Computed values

According to LAK on r2SCAN geometries, an O atom (bonded to 1 In and 2 Ga; 3.26 Å from the defect) at interstitial H (charge -1; as a hydroxyl; nearest metals Ga at 2.4 Å, Zn at 2.5 Å, Zn at 2.5 Å, In at 2.6 Å and In at 3.1 Å) in low-density non-crystalline InGaZnO₄ (mass density 5.24 g/cm³) (remark: such values missed their lab check; a learned potential made the glass; metals trap two of the electrons, and in HSE06 such forms are almost never as stable as charge +1; includes a lasting rearrangement of the glass) has an electric quadrupole coupling constant C_Q of the O-17 nucleus of 5.17 MHz.